Computed values

Calculations on the recoil ejection of MoCl from the surface of monolayer of MoS2, then modified (S replaced by Cl: 2.9 per nm²) (kick along the outward normal to the group MoCl as a whole with ligands that it shared with its neighbours, which has 4 Mo-S, 1 Mo-Cl and 2 Cl-Mo bonds to the surface and whose Mo lies 1.90 Å below the highest atom, 1.40 nm² cell at 0 K, one trajectory after a recoil of 14.76 eV, the departing fragment being the kicked atoms with any ligands that hung on them, less any that have broken away) with r2SCAN molecular dynamics yield a magnetic moment within the departing fragment's atomic spheres at 12.87 fs of 0.35 Bohr magnetons, a magnetic moment within the departing fragment's atomic spheres at 25.24 fs of 1.42 Bohr magnetons, a magnetic moment within the departing fragment's atomic spheres at 40.58 fs of 2.43 Bohr magnetons, a magnetic moment within the departing fragment's atomic spheres at 60.83 fs of 3.10 Bohr magnetons, a magnetic moment within the departing fragment's atomic spheres at 78.66 fs of 3.09 Bohr magnetons and a magnetic moment within the departing fragment's atomic spheres at 100.09 fs of 3.10 Bohr magnetons.
With r2SCAN molecular dynamics, we obtain for the recoil ejection of Hf(OH) from the surface of amorphous HfO2 with 6.7 OH per nm² (kick along the outward normal to the group Hf(OH) as a whole, which has 5 Hf-O bonds to the surface and whose Hf lies 3.64 Å below the highest atom, 1.19 nm² cell at 0 K, one trajectory after a recoil of 21.96 eV, the departing fragment being the kicked atoms with any ligands that hung on them, less any that have broken away) (remark: may be off, as the trajectory didn't conserve energy well; a learned potential made the glass) a magnetic moment within the departing fragment's atomic spheres at 102.57 fs of 0.00 Bohr magnetons, a magnetic moment within the departing fragment's atomic spheres at 124.96 fs of 0.00 Bohr magnetons, a magnetic moment within the departing fragment's atomic spheres at 147.2 fs of 0.00 Bohr magnetons, a magnetic moment within the departing fragment's atomic spheres at 171.47 fs of 0.00 Bohr magnetons, a magnetic moment within the departing fragment's atomic spheres at 198.63 fs of 0.00 Bohr magnetons and a magnetic moment within the departing fragment's atomic spheres at 227.11 fs of 0.00 Bohr magnetons.
With r2SCAN molecular dynamics, we obtain for the recoil ejection of Cu from the surface of clean Cu(100) + 7.9 Cl/nm² (kick along the outward normal to the Cu atom, which has 8 Cu-Cu and 2 Cu-Cl bonds to the surface and lies 1.66 Å below the highest atom, 1.01 nm² cell at 0 K, one trajectory after a recoil of 6.237 eV, the departing fragment being the kicked atoms with any ligands that hung on them, less any that have broken away) a magnetic moment within the departing fragment's atomic spheres at 107.72 fs of 0.00 Bohr magnetons, a magnetic moment within the departing fragment's atomic spheres at 136.91 fs of 0.00 Bohr magnetons, a magnetic moment within the departing fragment's atomic spheres at 163.32 fs of 0.00 Bohr magnetons and a magnetic moment within the departing fragment's atomic spheres at 189.18 fs of 0.00 Bohr magnetons.